Q: What does HSE06 on r2SCAN geometries give for an O atom (bonded to 2 In, 1 Ga and 1 Zn; 2.74 Å from the defect) at an O vacancy holding one H (charge -1; as H on metal; the missing O was bonded to 2 Ga and 1 Zn; nearest metals Ga at 1.9 Å, Zn at 2.1 Å, Ga at 2.7 Å, Ga at 3.1 Å and Zn at 3.4 Å) in am-InGaZnO₄ (remark: such values missed their lab check; a learned potential made the glass; it may ionize in a larger cell; metals trap two of the electrons, and in HSE06 such forms are almost never as stable as charge +1)?
A: The quadrupole coupling C_Q of ¹⁷O is -2.55 MHz.

Task: estimate the HSE06 on r2SCAN geometries result for an O atom (bonded to 1 In and 3 Zn at 1.93 to 2.16 Å) in amorphous indium gallium zinc oxide with an atomic ratio of In:Ga:Zn = 1:1:4 (sample 2, generated by quenching, no defect introduced) (remark: such values missed their lab check; a learned potential made the glass).
Answer: quadrupole coupling C_Q of ¹⁷O -1.97 MHz

Task: estimate the HSE06 on r2SCAN geometries result for an O atom (bonded to 2 In and 1 Ga at 1.82 to 2.30 Å) in amorphous indium gallium zinc oxide with an atomic ratio of In:Ga:Zn = 4:1:1 (sample 3, generated by quenching, no defect introduced) (remark: such values missed their lab check; a learned potential made the glass).
Answer: quadrupole coupling C_Q of ¹⁷O 4.78 MHz

Q: What does r2SCAN with semicore states give for an O atom (bonded to 3 In and 1 Ga at 1.88 to 2.39 Å) in amorphous indium gallium zinc oxide with an atomic ratio of In:Ga:Zn = 2:1:1 (sample 5, generated by quenching, no defect introduced) (remark: such values missed their lab check; a learned potential made the glass; the sign means little, as η is near 1)?
A: The quadrupole coupling C_Q of ¹⁷O is -1.40 MHz.

Q: What does LAK on r2SCAN geometries give for an O atom (bonded to 2 In, 1 Ga and 1 Zn at 1.93 to 2.30 Å) in amorphous In-Ga-Zn oxide (In:Ga:Zn = 2:2:1) (defect-free, quenched sample 6) (remark: such values missed their lab check; a learned potential made the glass)?
A: The quadrupole coupling C_Q of ¹⁷O is 2.07 MHz.

Task: estimate the HSE06 on r2SCAN geometries result for an O atom (of a hydroxyl; neighbours Ga at 1.78 Å (which has 4 O); H at 0.978 Å; 0.98 Å from the defect) at interstitial H (charge -1; as a hydroxyl; nearest metals Ga at 2.4 Å, Ga at 2.7 Å, Ga at 2.8 Å, Ga at 2.9 Å and Ga at 3.1 Å) in amorphous Ga2O3 (remark: such values missed their lab check; a learned potential made the glass; metals trap two of the electrons, and in HSE06 such forms are almost never as stable as charge +1).
Answer: quadrupole coupling C_Q of ¹⁷O 7.07 MHz and field-gradient asymmetry η 0.78

Q: What does LAK on r2SCAN geometries give for an O atom (bonded to 3 In and 1 Zn; 2.55 Å from the defect) at interstitial H (charge -1; as H on metal; nearest metals In at 2.0 Å, In at 2.0 Å, In at 2.5 Å, In at 3.0 Å and Zn at 3.1 Å) in amorphous indium gallium zinc oxide with an atomic ratio of In:Ga:Zn = 10:1:1 (remark: such values missed their lab check; a learned potential made the glass; usually not the lowest form at this charge)?
A: The quadrupole coupling C_Q of ¹⁷O is -1.95 MHz.

Q: What does DFT-r2SCAN give for an O atom (bonded to 2 In and 1 Zn; 3.67 Å from the defect) at interstitial H (charge -1; as a hydroxyl; nearest metals Zn at 2.3 Å, Zn at 2.4 Å, In at 2.5 Å, In at 2.7 Å and In at 3.3 Å) in amorphous In-Ga-Zn oxide (In:Ga:Zn = 2:1:2) (remark: such values missed their lab check; a learned potential made the glass; metals trap two of the electrons, and in HSE06 such forms are almost never as stable as charge +1; includes a lasting rearrangement of the glass)?
A: The quadrupole coupling C_Q of ¹⁷O is 3.52 MHz and the field-gradient asymmetry η is 0.38.

Task: estimate the HSE06 on r2SCAN geometries result for an O atom (bonded to 4 In; 3.50 Å from the defect) at interstitial H (charge +1; as a hydroxyl; nearest metals In at 2.7 Å, In at 2.7 Å, In at 2.7 Å, In at 2.8 Å and In at 2.9 Å) in am-In₂O₃ (remark: such values missed their lab check; a learned potential made the glass).
Answer: quadrupole coupling C_Q of ¹⁷O 3.90 MHz

Q: What does LAK on r2SCAN geometries give for an O atom (bonded to 2 Ga and 2 Zn; 2.84 Å from the defect) at an O vacancy (charge +2; the missing O was bonded to 2 In and 2 Zn; nearest metals Zn at 2.3 Å, In at 2.5 Å, Zn at 2.6 Å, In at 3.1 Å and In at 3.3 Å) in amorphous indium gallium zinc oxide with an atomic ratio of In:Ga:Zn = 4:2:3 (remark: such values missed their lab check; a learned potential made the glass)?
A: The quadrupole coupling C_Q of ¹⁷O is 3.07 MHz.

Task: estimate the r2SCAN with semicore states result for an O atom (bonded to 1 In, 1 Ga and 1 Zn at 1.80 to 2.12 Å) in amorphous indium gallium zinc oxide with an atomic ratio of In:Ga:Zn = 3:1:2 (sample 7, generated by quenching, no defect introduced) (remark: such values missed their lab check; a learned potential made the glass).
Answer: quadrupole coupling C_Q of ¹⁷O 5.04 MHz

Q: What does DFT-r2SCAN give for an O atom (bonded to 3 In; 1.65 Å from the defect) at an O vacancy holding two H (charge +2; as one H on metal and a hydroxyl; the missing O was bonded to 2 In, 1 Ga and 1 Zn; nearest metals Ga at 1.9 Å, Zn at 2.4 Å, In at 2.7 Å, In at 3.0 Å and In at 3.7 Å) in amorphous indium gallium zinc oxide with an atomic ratio of In:Ga:Zn = 3:2:1 (remark: such values missed their lab check; a learned potential made the glass)?
A: The quadrupole coupling C_Q of ¹⁷O is 3.14 MHz and the field-gradient asymmetry η is 0.27.

Task: estimate the HSE06 on r2SCAN geometries result for an O atom (bonded to 2 In and 3 Zn; to 2 In and 2 Zn without the defect; 2.66 Å from the defect) at interstitial H (charge -1; as H on metal; nearest metals In at 1.8 Å, Zn at 1.9 Å, Ga at 2.7 Å, In at 2.9 Å and In at 3.3 Å) in amorphous indium gallium zinc oxide with an atomic ratio of In:Ga:Zn = 3:1:1 (remark: such values missed their lab check; a learned potential made the glass; usually not the lowest form at this charge).
Answer: quadrupole coupling C_Q of ¹⁷O 2.61 MHz

Q: What does HSE06 on r2SCAN geometries give for an O atom (bonded to 3 In and 1 Zn; 3.54 Å from the defect) at interstitial H (charge -1; as a hydroxyl; nearest metals In at 2.6 Å, In at 2.6 Å, Zn at 2.7 Å, In at 2.7 Å and In at 2.9 Å) in amorphous In-Zn oxide (In:Zn = 1:1) (remark: such values missed their lab check; a learned potential made the glass; it may ionize in a larger cell; metals trap two of the electrons, and in HSE06 such forms are almost never as stable as charge +1)?
A: The quadrupole coupling C_Q of ¹⁷O is 4.40 MHz.

Task: estimate the LAK on r2SCAN geometries result for an O atom (bonded to 1 In and 3 Zn; 3.94 Å from the defect) at interstitial H (charge +1; as a hydroxyl; nearest metals Zn at 2.3 Å, In at 2.3 Å, Zn at 2.4 Å, Ga at 2.7 Å and Zn at 3.0 Å) in amorphous indium gallium zinc oxide with an atomic ratio of In:Ga:Zn = 2:1:3 (remark: such values missed their lab check; a learned potential made the glass).
Answer: quadrupole coupling C_Q of ¹⁷O -2.96 MHz

Task: estimate the HSE06 on r2SCAN geometries result for an O atom (bonded to 3 In at 2.05 to 2.18 Å) in amorphous In-Ga oxide (In:Ga = 3:1) (defect-free, quenched sample 1) (remark: such values missed their lab check; a learned potential made the glass).
Answer: quadrupole coupling C_Q of ¹⁷O 6.27 MHz

Task: estimate the LAK on r2SCAN geometries result for an O atom (bonded to 2 In and 2 Zn; 2.75 Å from the defect) at interstitial H (charge +1; as a hydroxyl; nearest metals Zn at 2.1 Å, Zn at 2.4 Å, In at 2.6 Å, In at 2.7 Å and Zn at 2.7 Å) in a-InZnO (In:Zn = 1:3) (remark: such values missed their lab check; a learned potential made the glass; includes a lasting rearrangement of the glass).
Answer: quadrupole coupling C_Q of ¹⁷O 2.24 MHz

Q: What does r2SCAN with semicore states give for an O atom (bonded to 2 Ga and 1 Zn at 1.81 to 2.16 Å) in a-GaZnO (Ga:Zn = 1:1) (sample 1, generated by quenching, no defect introduced) (remark: such values missed their lab check; a learned potential made the glass)?
A: The quadrupole coupling C_Q of ¹⁷O is 4.70 MHz.

Q: What does DFT-r2SCAN give for an O atom (bonded to 3 In and 1 Zn; 3.01 Å from the defect) at an O vacancy (charge +2; the missing O was bonded to 1 Ga and 2 Zn; nearest metals Zn at 1.9 Å, Zn at 2.1 Å, Ga at 2.6 Å, Ga at 3.1 Å and Zn at 3.2 Å) in amorphous In-Ga-Zn oxide (In:Ga:Zn = 1:1:2) (remark: such values missed their lab check; a learned potential made the glass)?
A: The quadrupole coupling C_Q of ¹⁷O is 3.52 MHz and the field-gradient asymmetry η is 0.46.

Q: What does HSE06 on r2SCAN geometries give for an O atom (neighbours Ga at 1.93 Å (which has 5 O), Ga at 1.93 Å (4 O), Ga at 2.00 Å (5 O); 2.69 Å from the defect) at an O vacancy holding one H (charge +1; as H on metal; the missing O was bonded to 3 Ga; nearest metals Ga at 1.8 Å, Ga at 2.2 Å, Ga at 2.4 Å, Ga at 3.3 Å and Ga at 3.5 Å) in a-GaZnO (Ga:Zn = 5:1) (remark: such values missed their lab check; a learned potential made the glass)?
A: The quadrupole coupling C_Q of ¹⁷O is 5.23 MHz and the field-gradient asymmetry η is 0.31.

Task: estimate the HSE06 on r2SCAN geometries result for an O atom (bonded to 3 In; 2.88 Å from the defect) at an O vacancy (charge +2; the missing O was bonded to 2 In and 1 Zn; nearest metals In at 1.9 Å, Zn at 2.0 Å, In at 2.2 Å, In at 3.0 Å and In at 3.2 Å) in a-InZnO (In:Zn = 5:1) (remark: such values missed their lab check; a learned potential made the glass; the structure isn't a minimum in HSE06).
Answer: quadrupole coupling C_Q of ¹⁷O 5.02 MHz

Q: What does HSE06 on r2SCAN geometries give for an O atom (bonded to 2 In and 2 Ga at 2.02 to 2.33 Å) in a-InGaO (In:Ga = 1:2) (sample 1, generated by quenching, no defect introduced) (remark: such values missed their lab check; a learned potential made the glass; the sign means little, as η is near 1)?
A: The quadrupole coupling C_Q of ¹⁷O is -2.59 MHz.

Q: What does LAK on r2SCAN geometries give for an O atom (bonded to 1 In and 2 Ga; 3.05 Å from the defect) at an O vacancy holding one H (charge -1; as H on metal; the missing O was bonded to 2 In and 1 Ga; nearest metals In at 1.8 Å, In at 2.2 Å, Ga at 2.9 Å, Ga at 3.2 Å and Ga at 3.2 Å) in a-InGaO (In:Ga = 2:1) (remark: such values missed their lab check; a learned potential made the glass; it may ionize in a larger cell; metals trap two of the electrons, and in HSE06 such forms are almost never as stable as charge +1)?
A: The quadrupole coupling C_Q of ¹⁷O is 5.34 MHz.

Q: What does LAK on r2SCAN geometries give for an O atom (bonded to 1 In, 1 Ga and 1 Zn; 2.87 Å from the defect) at interstitial H (charge +1; as a hydroxyl; nearest metals Ga at 2.5 Å, Ga at 2.6 Å, In at 2.9 Å, In at 3.3 Å and Zn at 3.5 Å) in amorphous indium gallium zinc oxide with an atomic ratio of In:Ga:Zn = 1:3:2 (remark: such values missed their lab check; a learned potential made the glass)?
A: The quadrupole coupling C_Q of ¹⁷O is 5.18 MHz.